Crystal & System & Method & Remark & Cu 2p3/2 core-level binding energy (CLBE, Fermi-level reference, aligned to one measured peak) [eV] & E_B(Cu 2p3/2) − E_B(substrate Cu 2p3/2) [eV] & Initial-state component of the Cu 2p3/2 binding energy shift with respect to the substrate line [eV] & Final-state term of ΔE_B(Cu 2p3/2) relative to the substrate peak [eV] \\
\hline
bare Cu(100) & surface Cu atom (bonded to 8 Cu, and to Cl of the adsorbate; 0.1 Å above the adsorbate-free surface's top heavy atom; one of 3 alike) beside reacted HCl (split into Cl (on Cu) and H (on Cu)), coverage 0.99 per nm² & r2SCAN ΔSCF on r2SCAN+rVV10 geometries & other products may be lower & 932.49 & -0.31 & -0.59 & 0.28 \\